At the AM05 level, a substitutional La impurity at the Sr site in Sr2Ag4GaSn3 (space group #21) (substitution level 1/6) shows a density of states within about 0.4 eV of the Fermi level of 0.457 states/eV per atom.
According to OFR2, a neutral Sb interstitial in Sc5Sb4Se (space group #71) (supercell size: 30 atoms, reference: pure elements) (remark: doubtful: it includes the strain energy of another functional's geometry) has a formation energy of 2.8 eV.
At the DFT-r2SCAN level, a neutral Co interstitial in LaCoNi (space group #187) (supercell size: 24 atoms, reference: pure elements) (remark: doubtful) shows a formation energy of 0.7 eV.
At the DFT-PBEsol level, RaI4 (space group #2) shows a volume of 43 Å³/atom.
According to DFT-r2SCAN, a substitutional C impurity at the N site (next to 4 Hf, 1 Nb and 1 W) in HfNb2WN2 (space group #99) (substitution level 1/8) has a lattice constant a of 3.159 Å, a lattice constant c of 8.078 Å, a mean distance from the doped site to its 6 nearest neighbours of 2.220 Å and a change in volume per atom of 0.817 %.
At the SevenNet-l3i5 (machine-learned potential) level, RbScGaF7 (space group #38) shows a formation energy of -3.2 eV/atom.
At the DFT-PBEsol level, Pt3Al2 (space group #194) shows a formation energy of -0.9 eV/atom.
At the vdW-DF-cx level, the (10-10) surface of SrAgIn (space group P-62m) (6.7 Å film) (remark: doubtful: it includes the strain energy of another functional's geometry) shows a surface energy of 0.9 J/m2.
At the PET-OMat-S (machine-learned potential) level, the (110) surface of Cu7Al3 (space group C2/m) (3.6 Å film) (remark: doubtful: the cells may differ in a second way, such as a distortion that only some of them made, so their differences needn't come from the stated change) shows a surface energy of 1.5 J/m2.
According to DFT-HSE06, a neutral C vacancy (next to 2 Nb, 3 Ta and 1 Ti) in Ta3Nb2TiC6 (space group P-1) (24-atom cell, from the pure elements) (remark: doubtful: it includes the strain energy of another functional's geometry) has a formation energy of 0.5 eV.
According to DFT-r2SCAN, FeCo4NiPd2 (space group #8) has a volume of 12 Å³/atom.
According to r²SCANh, a substitutional O impurity at the F site (next to 1 As) in CuAsF5 (space group #15) (substitution level 1/20) (remark: not the ground state) has a calculated widest gap near the Fermi level of 2.043 eV, a calculated gap between filled and empty levels of 1.624 eV, a net spin moment of the cell of 5 μB and a largest spin moment on one atom of 1.102 μB.